ordered Hg0.6Zn0.4Se (Cm, No. 8), silver replacing mercury (site 2 of 3), 1 out of 9 | optB86b-vdW (remark: doubtful) | total spin moment per cell: 0.000 μB | largest on-site spin moment: 0.000 μB
BaCrSn2F8 (P-1), In substituting for Sn, 1 in 6 | HLE16 | total spin moment per cell: 11 μB | largest on-site spin moment: 3.864 μB